First-principles data

At the PET-OMAD-S (machine-learned potential) level, BaPdRuSiGe (C222) (1 + 1 superlattice) shows a heat of formation of -0.62 eV atom⁻¹. At the AM05 level, LaPdGe2 (Cmcm) (remark: doubtful: it includes the strain energy of another functional's geometry) shows a heat of formation of -0.86 eV atom⁻¹. According to DFT (PBEsol), Ti2FeIr (Fm-3m) has a heat of formation of -0.69 eV atom⁻¹. According to SevenNet-l3i5 (machine-learned potential), Sr2In2Sn3 (C2/m) has a heat of formation of -0.42 eV atom⁻¹. According to PET-MAD-S 1.6 (machine-learned potential), ordered NbAs0.5P0.5 (Cm) has a heat of formation of -0.95 eV atom⁻¹. According to DFT (PBEsol), h-TiAl2 has a heat of formation of -0.44 eV atom⁻¹. At the DFT (PBEsol) level, CrTi2HfC2N2 (Cm) (4 + 4 superlattice) shows a heat of formation of -1.14 eV atom⁻¹. According to DFT (PBEsol), Y6AsPTe4 (P21/m) (2 + 2 superlattice) has a heat of formation of -1.51 eV atom⁻¹. According to PET-OMat-S (machine-learned potential), ordered Ba0.75Sr0.25CaSn0.5Si0.5 (P1) (2 + 2 superlattice) has a heat of formation of -0.54 eV atom⁻¹. At the DFT (PBEsol) level, Ti2AgAu (P2/m) (4 + 4 superlattice) shows a heat of formation of -0.20 eV atom⁻¹. According to PET-OMat-S (machine-learned potential), TaCoMo (P-4m2) (2 + 2 superlattice) has a heat of formation of -0.03 eV atom⁻¹. According to DFT (PBEsol), ordered Zr2Si0.5Ge0.5 (P4/mbm) (2 + 2 superlattice) has a heat of formation of -0.83 eV atom⁻¹.